compound & case & method & remark & result \\
\hline
an adlayer of chd on Ru(10-15) & 1.69 nm² cell, chd: 1,3-cyclohexadiene & rev-vdW-DF2 & not checked against measurements & coverage-averaged adsorption energy at 0.6/nm², per adsorbate, negative when stable -3.05 eV; coverage-averaged adsorption energy at 1.2/nm², per adsorbate, negative when stable -2.96 eV; coverage-averaged adsorption energy at 1.8/nm², per adsorbate, negative when stable -2.86 eV; coverage-averaged adsorption energy at 2.4/nm², per adsorbate, negative when stable -2.72 eV; coverage-averaged adsorption energy at 3.0/nm², per adsorbate, negative when stable -2.23 eV \\
surface-bound AlCl on the (110) facet of tungsten & 1.14 nm² of surface per periodic cell & r²SCAN+rVV10//rev-vdW-DF2 & not checked against measurements & coverage-averaged adsorption energy at 0.9/nm², per adsorbate, negative when stable -3.39 eV; coverage-averaged adsorption energy at 7.0/nm², per adsorbate, negative when stable -3.63 eV; coverage-averaged adsorption energy at 8.8/nm², per adsorbate, negative when stable -3.64 eV; coverage-averaged adsorption energy at 10.5/nm², per adsorbate, negative when stable -3.58 eV; coverage-averaged adsorption energy at 12.3/nm², per adsorbate, negative when stable -3.14 eV \\
adlayer of COD on Cu(111) & 0.9 nm² cell, cod: 1,5-cyclooctadiene & RPBE//rev-vdW-DF2 & not checked against measurements; at best metastable in rev-vdW-DF2 & coverage-averaged adsorption energy at 3.3/nm², per adsorbate, negative when stable 1.02 eV \\
C$_{6}$H$_{6}$ adlayer on the Al-terminated γ-TiAl(110) surface & 1.83 nm² of surface per periodic cell & r²SCAN+rVV10//rev-vdW-DF2 & not checked against measurements; the slab's lower magnetic state isn't used & coverage-averaged adsorption energy at 0.5/nm², per adsorbate, negative when stable -0.50 eV; coverage-averaged adsorption energy at 1.1/nm², per adsorbate, negative when stable -0.50 eV; coverage-averaged adsorption energy at 1.6/nm², per adsorbate, negative when stable -0.49 eV; coverage-averaged adsorption energy at 2.2/nm², per adsorbate, negative when stable -0.49 eV; coverage-averaged adsorption energy at 2.7/nm², per adsorbate, negative when stable -0.48 eV \\
an adlayer of CO on Mo/N-terminated β-Mo2N(001) & 1.08 nm² cell & RPBE//rev-vdW-DF2 & not checked against measurements; the surface itself rearranges; at best metastable in rev-vdW-DF2 & coverage-averaged adsorption energy at 14.8/nm², per adsorbate, negative when stable -0.39 eV \\
surface-bound CO on the (111) facet of molybdenum & 1.2 nm² of surface per periodic cell & r²SCAN+rVV10//rev-vdW-DF2 & lies above a mixture of thinner and denser layers in rev-vdW-DF2 & coverage-averaged adsorption energy at 17.5/nm², per adsorbate, negative when stable -1.25 eV \\
PF$_{3}$-covered Al/Rh-terminated RhAl(110) & 1.01 nm² of surface per periodic cell & optB88-vdW//rev-vdW-DF2 & not checked against measurements & coverage-averaged adsorption energy at 1.0/nm², per adsorbate, negative when stable -1.70 eV; coverage-averaged adsorption energy at 2.0/nm², per adsorbate, negative when stable -1.71 eV; coverage-averaged adsorption energy at 3.0/nm², per adsorbate, negative when stable -1.74 eV; coverage-averaged adsorption energy at 4.0/nm², per adsorbate, negative when stable -1.75 eV; coverage-averaged adsorption energy at 4.9/nm², per adsorbate, negative when stable -1.49 eV; coverage-averaged adsorption energy at 5.9/nm², per adsorbate, negative when stable -1.19 eV \\
NO adlayer on the Si/Ti-terminated C54-TiSi$_{2}$(131) surface (a < b < c) & 1.11 nm² of surface per periodic cell & RPBE//rev-vdW-DF2 & not checked against measurements; the surface itself rearranges; at best metastable in rev-vdW-DF2 & coverage-averaged adsorption energy at 7.2/nm², per adsorbate, negative when stable -1.90 eV; coverage-averaged adsorption energy at 8.1/nm², per adsorbate, negative when stable -1.78 eV \\